Simulation summary

We ran GGA-PBE on TiNbSi₄ (F222, #22) and found that its E_form is -0.56 eV atom⁻¹. We ran rev-vdW-DF2 on Sn8Se3S5 (Cm) and found that its E_form is -0.55 eV atom⁻¹. When ordered Ta₀.₄Nb₀.₆N (C2, #5) is calculated with PET-OMat-S (machine-learned potential), the E_form is -1.17 eV atom⁻¹. When 2H-SnS2 (P-3m1) is calculated with PBE+D3(BJ), the E_form is -0.53 eV atom⁻¹. In experiments on it, the formation enthalpy is -154 kJ/mol (298 K).